Calculated properties

Crystal; Space group; System; Theory; Remark; Result
ruthenium–lutetium neutral-atom pair in isolation; -; lowest electronic state found, interaction energy divided by the bare nuclear Coulomb repulsion; scalar-relativistic r²SCAN; not checked against measurements; "interatomic screening function at 0.35 Å separation 0.0811; interatomic screening function at 0.4 Å separation 0.0633; interatomic screening function at 0.45 Å separation 0.0497; interatomic screening function at 0.5 Å separation 0.0387; interatomic screening function at 0.6 Å separation 0.0243; interatomic screening function at 0.7 Å separation 0.0160"
H₂O + Si(OH)₃(CH₂CH₂SiH₃) reaction yielding SiH₃(CH₂CH₃) + Si(OH)₄ in water; -; non-ionized species at 1 mol·L⁻¹ in pure water, solvent not modeled explicitly; DLPNO-CCSD(T)/CBS//B3LYP-D4 plus ωB97M-V/SMD solvation; checked against only a few measurements; change in Gibbs energy on reaction at 25 °C -109.0 kJ/mol
gaseous BMe2(OiPr); -; name: isopropoxydimethylborane; ωB97X-D3(BJ); -; ZPE correction 4.837 eV
C54 TiSi₂; Fddd; Mg_Ti center; DFT-r2SCAN; not checked against measurements; "lowest principal value of the force dipole tensor (positive when it dilates the crystal) 2.4 eV; median of the three elastic dipole tensor eigenvalues (positive when the crystal tends to expand) 4.9 eV; elastic dipole tensor, max. principal value (> 0 for expansion) 9.1 eV"
romarchite (SnO); -; Y_Sn–Hᵢ center, charge 0, C4v symmetry, local vibrational mode: the highest of 2, mainly a stretch of Y-H; DFT-r2SCAN; -; "harmonic frequency ω 1367 cm⁻¹; harmonic frequency with the defect's H replaced by D 973 cm⁻¹"
amorphous In-Ga-Zn oxide (In:Ga:Zn = 2:2:1); -; "Ga atom (bonded to 6 O; to 5 O without the defect; 2.44 Å from the defect) at interstitial H (charge +1; as a hydroxyl; nearest metals Ga at 2.3 Å, Ga at 2.4 Å, Ga at 2.6 Å, Zn at 2.7 Å and In at 2.7 Å)"; LAK on r²SCAN geometries; "such values missed their lab check; a learned potential made the glass"; ⁷¹Ga QCC (C_Q) -8.9 MHz
indium gallium zinc oxide InGaZnO₄; P2/m; Os_Ga center, cation-ordered structure, total magnetic moment 1 μB for q = +2 and 0 μB for q = +1; r²SCAN + one-dimensional multiphonon theory with HSE06 coupling; "the spin is unsure; other routes probably dominate; such values missed their lab check badly, and real capture can be far faster"; direct nonradiative multiphonon electron capture cross section at T = 300 K, initial charge state +2 4.6e-17 cm²
zinc-blende GeSi; -; Nᵢ center, ordered cell, defect charge -1, defect density 1e20 cm⁻³, scattering by free carriers not included; r²SCAN + T-matrix and Boltzmann transport; "this method missed its lab check on dopants that give free carriers; the real, disordered material conducts heat much less well"; "average rate of phonon scattering by defects at 0.5 THz 0.019 ns⁻¹; average rate of phonon scattering by defects at 1 THz 0.36 ns⁻¹; average rate of phonon scattering by defects at 1.5 THz 2.7 ns⁻¹; average rate of phonon scattering by defects at 2 THz 23 ns⁻¹; average rate of phonon scattering by defects at 3 THz 74 ns⁻¹; average rate of phonon scattering by defects at 4 THz 55 ns⁻¹"
Ru(0001) (clean); -; band of the antisymmetric Mo-O stretch of O bonded to Mo and Ru (one mode per cell) at the reacting site after the step MoO2Cl2 → MoO2Cl* + Cl*, in-plane cell area of 1.0 nm²; DFT-PBEsol; "not checked against measurements; the product may have lower forms"; surface-normal component of the infrared intensity per cell 0.0 km/mol
F_Rh in Rh(111) (site depth 4.3 Å); -; -; RPBE on rescaled rev-vdW-DF2 geometries; the same calculation in rev-vdW-DF2 missed its lab check on pure metals; substitutional formation energy E_f (μ_F from gaseous HF minus 1/2 H₂, μ_Rh from bulk solid Rh) 4.03 eV
La_Hf–V_O complex at the 180° (100) domain wall in orthorhombic Pca2_1 HfO₂; -; wall conserving the tetragonal pattern and polar-layer registry, q = +1 complex involving a 3-coordinate O site, at (0, 0, 0) and (0.25, -0.25, -0.25) in the paraelectric parent cell, one per 51 Å² of wall; LDA on r²SCAN+rVV10 geometries; "not checked against measurements; the wall slides freely from some places; the fixed cell favours places midway through a step; the wall is held partway through a step, so it depends on the defects' spacing; uncorrected for its images' field, which can attract the wall"; binding energy of the defect to the domain wall, positive for attraction 0.222 eV
fragmentation of adsorbed Al(CH₃)₂F into Al(CH₃)F and CH₃ adspecies on Al-terminated Al₃Ti(110); -; -; optB88-vdW//rev-vdW-DF2; this method puts whole depositions too far uphill; ΔE of reaction with adsorbates at infinite separation 0.00 eV
the gas-phase reaction BMe2(OEt) → BHMe2 + MeCHO; -; -; transition-state theory on CCSD(T)//PBE0-D3(BJ); not checked against measurements; "common logarithm of the unimolecular rate coefficient in the high-pressure limit (s⁻¹), 200 °C -11.6; common logarithm of the unimolecular rate coefficient in the high-pressure limit (s⁻¹), 300 °C -7.2; common logarithm of the unimolecular rate coefficient in the high-pressure limit (s⁻¹), 400 °C -4.1"
Mg at the coincidence interface of Mo(110) with β-Si3N4(0001); -; one solute atom per 1.05 nm², matched at 15:2 surface cells, rotated by 19.5°, Si3N4 strained by 3.6% and 1.5%; DFT-r2SCAN; "not checked against measurements; an idealized interface, with no sites tried inside the Si3N4; the fracture surfaces are metastable"; free-surface segregation energy of a solute from a substitutional site in bulk Mo to the Mo fracture surface (negative if bound) -1.24 eV
Al; Fm3̄m; vacancy-trapped oxygen; PBEsol on rescaled r²SCAN geometries; not checked against measurements; "log10 of the vacancy concentration per host atom required to trap 50% of the O at 100 °C -1.4; log10 of the vacancy concentration per host atom required to trap 50% of the O at 400 °C -1.1; log10 of the vacancy concentration per host atom required to trap 50% of the O at 800 °C -0.9"
a-HfO₂-coated a-InGaZnO₄; -; "In atom (bonded to 5 O at 2.07 to 2.21 Å; 2.6 Å from the defect's centre; 4.5 Å into the amorphous InGaZnO4 from the interface) at an O vacancy (charge +2; 5.2 Å into the amorphous InGaZnO4 from the interface) in a stack"; HSE06 ΔSCF; "atoms' shifts narrowly missed their lab check; one small model of the interface; includes a wider rearrangement of the stack; atoms move off their sites"; In 3d binding energy shift relative to the average inside the defect-free amorphous InGaZnO₄ 0.32 eV